At the rev-vdW-DF2 level, the band of the torsion of OH bonded to Hf (mixed with the motion of the slab's own bonds; one mode per cell) at the reacting site before the step O-H* + MoOCl4 → O-MoOCl3* + HCl on HfO2(-111) (monoclinic, hydroxylated, terminal OH 2.3/nm², bridging OH 2.3/nm²) (1.3 nm² cell) (remark: such values missed their lab check in r2SCAN+rVV10; other bonds also changed, which the equation doesn't show; less sure, as it couples to atoms that were held) shows a harmonic vibrational wavenumber ν̃ of 544 1/cm.
According to DFT-PBEsol, the band of the antisymmetric deformation of CH3 bonded to C (4 modes per cell) at the reacting site after the step ZnEt* → Zn* + Et* (earlier: ZnEt2 dissociates at its bond to Et) on uncovered (111) face of iridium (1.0 nm² cell) (remark: such values missed their lab check in r2SCAN+rVV10; the product may have lower forms) has an intensity-weighted average harmonic wavenumber of 1360 1/cm.
At the HSE06 at r2SCAN's lattice level, a vacant Sc site paired with O-site N in cubic Sc2O3 in Ia-3 (charge +4, C1 symmetry, local vibrational mode: the highest of 5 found about its light atoms) (remark: its lab check passed, but had no case like this) shows an ω_harm of 1593 1/cm.
At the r2SCAN+rVV10 level, the band of the Ge-Cl stretch of Cl bonded to Ge (2 modes per cell) at the reacting site after the step MoO2Cl* → MoO2* + Cl* (earlier: MoO2Cl2 dissociates at its bond to Cl) on pristine Ge(100) in the p(2×2) asymmetric-dimer structure (1.3 nm² cell) (remark: the product may have lower forms) shows an intensity-weighted average harmonic wavenumber of 392 1/cm.
At the rev-vdW-DF2 level, the band of the Si-O stretch of OH bonded to Si (3 modes per cell) at the reacting site before the step O-H* + SiMe3(NMe2) → O-SiMe3* + HNMe2 on α-quartz SiO2(0001) with 9.7 geminal silanols per nm² (1.4 nm² cell) (remark: such values missed their lab check in r2SCAN+rVV10; less sure, as it couples to atoms that were held) shows an intensity-weighted average harmonic wavenumber of 896 1/cm.
According to RPBE, Cl on Se's site next to Cl on Se's site in 2H-WSe2 in P63/mmc (2H polytype, at the measured lattice, charge -1, C2v but nearly D3h symmetry, local vibrational mode: the only one, in a phonon gap) (remark: its lab check passed, but had no case like this) has an ω_harm of 151 1/cm.
At the r2SCAN+rVV10 level, the band of the scissor of CH2 bonded to C and N (mixed with the antisymmetric deformation of CH3 bonded to C; the lower in wavenumber of 2 such; one mode per cell) at the reacting site before the step N-Hf(NH2)(NEtMe)2* + NH3 → N-Hf(NH2)2(NEtMe)* + HNEtMe (earlier: Hf(NEtMe)4 binds at N-H and loses NEtMe as HNEtMe, then NH3 replaces the grafted group's NEtMe with NH2, releasing HNEtMe) on β-phase Si3N4 (0001) surface with areal densities of 6.0 NH2/nm² and 6.0 NH/nm² (1.5 nm² cell) (remark: such values missed their lab check in r2SCAN+rVV10) shows a harmonic vibrational wavenumber ν̃ of 1463 1/cm.
According to r2SCAN+rVV10, the band of the symmetric Si-H stretch of SiH3 bonded to Ge (one mode per cell) at the reacting site after the step Si2H6(g) → SiH3* + SiH3* (at two bonded surface atoms (bare Si and bare Ge)) on otherwise H-terminated Si(110) (1.3 nm² cell) (remark: the product may have lower forms) has a harmonic vibrational wavenumber ν̃ of 2197 1/cm, an anharmonicity-corrected wavenumber (Morse model) of 2121 1/cm and a harmonic wavenumber ν̃ of the deuterated analogue (D instead of H) of 1566 1/cm.
According to RPBE at r2SCAN's lattice, N-site P paired with Ga-site B in α-GaN (charge 0, Cs symmetry, local vibrational mode: the highest of 7) has an ω_harm of 835 1/cm.
According to rev-vdW-DF2, the band of the Hf-N stretch of NH2 bonded to Hf (mixed with the antisymmetric Al-N stretch of NH bonded to three Al; one mode per cell) at the reacting site before the step N-H* + N-Hf(NH2)3* → (N)2Hf(NH2)2* + NH3 (earlier: HfCl4 binds at N-H and loses Cl as HCl, then NH3 replaces the grafted group's Cl with NH2, releasing HCl (three times)) on AlN(10-10) with all Al on-top sites singly occupied by NH2 and all N on-top sites by H (0.9 nm² cell) (remark: less sure, as it couples to atoms that were held) has a harmonic vibrational wavenumber ν̃ of 560 1/cm.
According to hybrid DFT (HSE06), H in an interstitial position paired with S-site Se in molybdenite (MoS2) in P63/mmc (2H polytype, at the measured lattice, charge +1, C3v symmetry, local vibrational mode: the 2nd highest of 2, a bend or wag of H across its bond to S, 2-fold degenerate) has an ω_harm of 574 1/cm.
At the r2SCAN+rVV10 level, the band of the umbrella of CH3 bonded to Al and Ru (one mode per cell) at the reacting site after the step AlMe3 → AlMe2* + Me* on Ru(0001)-(2×2)-O (hcp hollow, 1/4 ML) (1.0 nm² cell) (remark: such values missed their lab check in r2SCAN+rVV10; the product may have lower forms) shows a harmonic vibrational wavenumber ν̃ of 1214 1/cm and a harmonic wavenumber ν̃ of the deuterated analogue (D instead of H) of 924 1/cm.
At the rev-vdW-DF2 level, the band of the Si-H stretch of SiH bonded to two Ge and Si (one mode per cell) at the reacting site after the step PH3(g) → PH2* + H* (at the two atoms of one dimer (bare Si and bare Si)) on Si0.25Ge0.75(001)-2×1 (clean) (2.5 nm² cell) (remark: the product may have lower forms) shows a harmonic vibrational wavenumber ν̃ of 2078 1/cm.
At the HSE06 at r2SCAN's lattice level, Zn-site Si paired with Zn-site Mg in B4 ZnO (charge +2, Cs symmetry, local vibrational mode: the 2nd highest of 9 found about its light atoms) (remark: its lab check passed, but had no case like this; further local modes may be missing) shows an ω_harm of 849 1/cm.
According to rev-vdW-DF2, the band of the bend of OH bonded to Ga (one mode per cell) at the reacting site after the step O-SnMe3* + H2O → O-SnMe2(OH)* + CH4 (earlier: SnMe4 binds at O-H and loses Me as CH4) on amorphous InGaZnO4 with 6.9 OH per nm² (1.2 nm² cell) (remark: such values missed their lab check in r2SCAN+rVV10; one small patch, and a learned potential made the glass; the product may have lower forms) has a harmonic vibrational wavenumber ν̃ of 1018 1/cm.
According to r2SCAN+rVV10, the band of the bend of SiH bonded to three Rh (2 modes per cell) at the reacting site before the step SiH3* → SiH2* + H* (earlier: SiH4 dissociates at its bond to H) on uncovered (111) face of rhodium (1.0 nm² cell) (remark: such values missed their lab check in r2SCAN+rVV10; two H had left the Si atom beforehand, which the equation doesn't show) has an intensity-weighted average harmonic wavenumber of 518 1/cm and a harmonic wavenumber ν̃ of the deuterated analogue (D instead of H) of 380 1/cm.
According to HSE06 at r2SCAN's lattice, As-site O in zinc-blende AlAs in F-43m (charge -1, Cs symmetry, local vibrational mode: the highest of 8) has a harmonic frequency calculated in the 64-atom host supercell with one k-point of 589 1/cm.
According to PBEsol at r2SCAN's lattice, N in an interstitial position paired with a Si-on-C antisite defect in 4H-SiC in P63mc (4H polytype, charge +1, C1 symmetry, local vibrational mode: the 2nd highest of 5, in a phonon gap) (remark: its lab check passed, but had no case like this) has an ω_harm of 693 1/cm.
According to HSE06 at r2SCAN's lattice, O-site N paired with O-site N in hexagonal La2O3 in P-3m1 (charge +4, at a 4-fold site of O, Ci but nearly C2h symmetry, local vibrational mode: the only one, mainly a stretch of N-N) (remark: its lab check passed, but had no case like this) has an ω_harm of 2409 1/cm.
At the RPBE at r2SCAN's lattice level, H in an interstitial position paired with Mg-site Ti in magnesium oxide (MgO) in Fm-3m (charge -1, C3v symmetry, local vibrational mode: the 2nd highest of 2, 2-fold degenerate) shows an ω_harm of 1595 1/cm.
At the r2SCAN+rVV10 level, the band of the bend of CH bonded to two C and Mo (the 3rd highest in wavenumber of 3 such; 2 modes per cell) at the reacting site after the step C5H5* → C5H4* + H* (earlier: Cp is adsorbed alone) on bare Mo(110) (1.1 nm² cell) (remark: such values missed their lab check in r2SCAN+rVV10; the product may have lower forms) shows an intensity-weighted average harmonic wavenumber of 805 1/cm.
According to RPBE at r2SCAN's lattice, Ga-site Cu paired with Ga-site B in ZB GaAs (charge -2, Cs symmetry, local vibrational mode: the 3rd highest of 3) has a harmonic frequency calculated in the 64-atom host supercell with one k-point of 477 1/cm.
At the RPBE at r2SCAN's lattice level, B on C's site next to Mg on C's site in C in Fd-3m (charge 0, Cs but nearly C3v symmetry, local vibrational mode: the highest of 2, mainly a stretch of C-B) shows an ω_harm of 1386 1/cm.
According to DFT (r2SCAN), the O self-interstitial paired with In-site Si in bixbyite In2O3 in Ia-3 (charge -1, C1 symmetry, local vibrational mode: the 6th highest of 6 found about its light atoms) (remark: its lab check passed, but had no case like this; further local modes may be missing; may lie within the host's longitudinal optical band) has an ω_harm of 650 1/cm, a harmonic wavenumber for ²⁸Si → ³⁰Si isotopic substitution at the Si atom of the defect of 649 1/cm, a harmonic LVM frequency with the defect's ¹⁶O replaced by ¹⁸O of 644 1/cm and a harmonic vibrational frequency with one ¹⁶O atom 2.48 Å from the defect's O replaced by ¹⁸O of 639 1/cm.
According to HSE06 at r2SCAN's lattice, Si-site P paired with Si-site P in zircon-type ZrSiO4 (charge 0, Cs symmetry, local vibrational mode: the only one) (remark: its lab check passed, but had no case like this; the structure may be metastable in r2SCAN; may lie within the host's longitudinal optical band) has an ω_harm of 1134 1/cm.
According to r2SCAN+rVV10, the band of the O-H stretch of OH bonded to two Al (the lower in wavenumber of 2 such; one mode per cell) on a-Al2O3 surface at a coverage of 7.2 OH/nm² (1.1 nm² cell) (remark: such values missed their lab check in r2SCAN+rVV10; one small patch, and a learned potential made the glass) has a harmonic vibrational wavenumber ν̃ of 3735 1/cm, an anharmonicity-corrected wavenumber (Morse model) of 3547 1/cm and a harmonic wavenumber ν̃ of the deuterated analogue (D instead of H) of 2717 1/cm.